Computed values

* wurtzite zinc oxide, Mn_{Zn}, charge +2, spin 3/2, about Cs symmetry, nucleus: Zn with 4 O at 1.94 to 2.13 Å, 3.28 Å from the atom with the most spin, mean of 3 alike: HSE06 ⁶⁷Zn quadrupolar coupling constant CQ 26.8 MHz, electric field gradient asymmetry parameter 0.11, net unpaired spin inside the atomic Voronoi polyhedron 0.003 electrons, site-projected net spin of s character (PAW sphere) 0.001 electrons, p-projected spin magnetization within the atom's PAW sphere 0.002 electrons
* monoclinic IGZO (InGaZnO4) (P2/m), Mn_{Ga}, Ga and Zn ordered in rows, charge +1, spin 3/2, about Cs symmetry, nucleus: Zn with 4 O at 1.96 to 2.04 Å, 3.36 Å from the atom with the most spin, mean of 2 alike: DD-PBE0 on HSE06 geometries ⁶⁷Zn quadrupolar coupling constant CQ 12.4 MHz, net unpaired spin inside the atomic Voronoi polyhedron 0.001 electrons